DFT results

amorphous oxide with a metal composition of In:Ga:Zn = 3:1:1, Zn atom (bonded to 5 O; 3.14 Å from the defect) at an O vacancy holding two H (charge +2; as one H on metal and a hydroxyl; the missing O was bonded to 2 In and 2 Zn; nearest metals In at 2.0 Å, Zn at 2.2 Å, In at 2.4 Å, Zn at 2.7 Å and Zn at 3.1 Å); r²SCAN (remark: not checked against measurements; a learned potential made the glass; without the cell's charged background, about 0.2 eV higher per unit of positive charge; with the core hole its sign may differ); initial-state contribution to the Zn 1s binding energy shift from the average over Zn atoms in the defect-free film 0.29 eV; ΔE_B(Zn 1s, initial state) with respect to the same site in the defect-free cell 0.15 eV
gaseous Nb(NEt2)3⁺, doublet, rearranged, cation of: tris(diethylamido)niobium; ωB97X-D3(BJ); zero point energy (ZPE) 11.443 eV
Ti-doped polar orthorhombic ZrO2 (Pca2₁) with Ti on 3.12% of cation sites, zero external stress, random alloy modelled by one Zr31TiO64 SQS; r²SCAN+rVV10; effective coordination of Ti atoms 5.8; average length of bonds to Ti 2.014 angstrom; effective coordination of Zr atoms 6.7; average length of bonds to Zr 2.145 angstrom; effective coordination of O atoms 3.4; average length of bonds to O 2.139 angstrom
4H-SiC in P6_3mc, no. 186, Se(Si)–Va(Si), most stable configuration on the diffusion path; r²SCAN (remark: a rival form or path lies close; the supercell may bias an open shell's anisotropy; not checked against measurements); P_min (q = +1, E_F at VBM), lowest principal value of the elastic dipole tensor P_ij (P > 0 for expansion) -24.2 eV; intermediate principal value of the elastic dipole tensor (positive = expansive) for charge state +1, Fermi level at the VBM -2.9 eV; highest elastic dipole principal value for the defect with charge +1, Fermi level at the top of the valence band (expansion positive) 5.6 eV